[r²SCAN] HgInGaS4 (I-4): G = 18 GPa, tensile modulus = 46 GPa
[r2SCAN+rVV10] ordered AgGaTe0.5Se1.5 (C2): G = 16 GPa, tensile modulus = 43 GPa
[r²SCAN] MnBaS2 (Pnma): G = 23 GPa, tensile modulus = 59 GPa
[r2SCAN+rVV10] Mg4HgS5 (R3m): G = 18 GPa, tensile modulus = 50 GPa
[r²SCAN] TcBe35O36 (Cm): G = 136 GPa, tensile modulus = 338 GPa
[r²SCAN] Nb4TaSr2O9 (P4/mmm): G = 110 GPa, tensile modulus = 280 GPa
[GGA-PBEsol] Y2Te5 (Cmcm): G = 24 GPa, tensile modulus = 62 GPa
[r²SCAN] Mg8Ag4Cd (I4/mmm): G = 30 GPa, tensile modulus = 76 GPa
[r²SCAN] Sn8Zn7CaAs16 (I-4): G = 28 GPa, tensile modulus = 72 GPa
[r2SCAN+rVV10] Ga2Te3 (Cc): G = 20 GPa, tensile modulus = 48 GPa
[r²SCAN] TiCd2O4 (Fd-3m): G = 49 GPa, tensile modulus = 133 GPa
[r²SCAN] InNi6As (P4/mmm): G = 74 GPa, tensile modulus = 197 GPa
[r²SCAN] Heusler SnNi2Mg: G = 55 GPa, tensile modulus = 145 GPa
[r²SCAN] CaFe2SiC (Cmcm): G = 66 GPa, tensile modulus = 167 GPa
[r²SCAN] AcLuO3 (Pnma): G = 75 GPa, tensile modulus = 193 GPa
[r²SCAN] RuAgTe4 (P2/m): G = 19 GPa, tensile modulus = 50 GPa
[r²SCAN] Ga2Mg4Nd (Cmmm): G = 35 GPa, tensile modulus = 86 GPa
[r2SCAN+U] V4Ti2O9 (P-3c1): G = 96 GPa, tensile modulus = 250 GPa
[r²SCAN] ZrCuSn (Pnma): G = 57 GPa, tensile modulus = 149 GPa
[r²SCAN] Fe3ZrGe2 (Pmmn): G = 49 GPa, tensile modulus = 130 GPa
[r2SCAN+rVV10] pyrite-type Ir3Te8 (R-3): G = 59 GPa, tensile modulus = 142 GPa
[r²SCAN] CoTaB2 (Pnma): G = 194 GPa, tensile modulus = 482 GPa
[r2SCAN+rVV10] InCrCl6 (C2): G = 11 GPa, tensile modulus = 28 GPa
[r2SCAN+U+rVV10] FeMnBiSrO6 (R3): G = 86 GPa, tensile modulus = 218 GPa